Calculated properties

Formula  Case  Method  Remark  Log10 of the rate of crossing the barrier in s⁻¹ (from the gas at 1 Torr, per free site, 100 °C)  Log10 of the rate of crossing the barrier in s⁻¹ (from the gas at 1 Torr, per free site, 200 °C)  Log10 of the rate of crossing the barrier in s⁻¹ (from the gas at 1 Torr, per free site, 300 °C)  Log10 of the rate of crossing the barrier in s⁻¹ (from the gas at 1 Torr, per free site, 400 °C)
Si(100)-(2×1), with one H on each dimer atom  reaction Si-H* + SiCl4 → Si-SiCl3* + HCl (ligand exchange on a hydrogen-ended surface), 1.18 nm² cell  transition-state theory on RPBE//r2SCAN+rVV10  not checked against measurements  -34.7  -26.9  -21.8  -18.2